Calculated properties

ordered In0.75Ga0.25As (P-43m, no. 215) | PBE (remark: doubtful) | lowest optical phonon at the zone centre (negative if imaginary): 53.03 cm⁻¹
TaSSe (P3m1, no. 156) | optB88-vdW | lowest optical phonon at the zone centre (negative if imaginary): 144.5 cm⁻¹
ordered In0.5Ga0.5Se0.25Te0.75 (Fmm2, no. 42), +1.2% biaxial strain in the (001) plane | PET-OMAD-S (machine-learned potential) | lowest optical phonon at the zone centre (negative if imaginary): -28.00 cm⁻¹
RbSbF6 (R-3, no. 148) | PBE | lowest optical phonon at the zone centre (negative if imaginary): 75.21 cm⁻¹
CuNi2Co (C2/m, no. 12) | PET-OMat-S (machine-learned potential) | lowest optical phonon at the zone centre (negative if imaginary): 133.1 cm⁻¹
Ti3WIrCu5 (Amm2) | PET-MAD-S 1.6 (machine-learned potential) | lowest optical phonon at the zone centre (negative if imaginary): -90.99 cm⁻¹
CdI2-type HfSe2, -1% biaxial strain in the (0001) plane | LDA | lowest optical phonon at the zone centre (negative if imaginary): 99.61 cm⁻¹
h-BN-type MgO, at 12 GPa | LDA | lowest optical phonon at the zone centre (negative if imaginary): 302.7 cm⁻¹
KSnSb (P63mc) | r²SCAN | lowest optical phonon at the zone centre (negative if imaginary): 32.50 cm⁻¹
ordered AlP0.4As0.4Sb0.2 (I-4m2, no. 119) | LDA | lowest optical phonon at the zone centre (negative if imaginary): 59.60 cm⁻¹
Ge3Si (P-6m2) | PBEsol | lowest optical phonon at the zone centre (negative if imaginary): 50.11 cm⁻¹
B2 AgMg, -1.5% biaxial strain in the (001) plane | PET-OMAD-S (machine-learned potential) | lowest optical phonon at the zone centre (negative if imaginary): 210.9 cm⁻¹
WVO5 (I4mm, no. 107) | MACE-MPA-0 (machine-learned potential) | lowest optical phonon at the zone centre (negative if imaginary): -276.6 cm⁻¹
TaTi (Cmmm, no. 65), -1.6% uniaxial strain along [100] | PBEsol | lowest optical phonon at the zone centre (negative if imaginary): 27.41 cm⁻¹
ordered Sn0.5Ge0.5Se (Pmc21, no. 26) | rVV10 | lowest optical phonon at the zone centre (negative if imaginary): 25.30 cm⁻¹
Mg5Zn2O7 (C2/m), +4.5% uniaxial strain along [010] | r²SCAN | lowest optical phonon at the zone centre (negative if imaginary): 139.7 cm⁻¹ | mean electronic relative permittivity: 3.447 | long-wavelength refractive index (mean over directions): 1.857